Computed values

Formula  System  Functional  Remark  Migration barrier of the pair of substitutional Y and a vacancy on Rh sites (along [-101]) [eV]  Migration barrier of the pair of substitutional Y and a vacancy on Rh sites (along [1-21]) [eV]
Y transport along the coincidence interface of Rh(111) with SiO2(0001) (α-quartz, O-terminated)  coincidence-site match of 13:4 surface cells, θ = 13.9°, SiO2 strain -1.5%, -1.5%  r2SCAN  this method missed its lab check; an idealized interface  3.22  3.22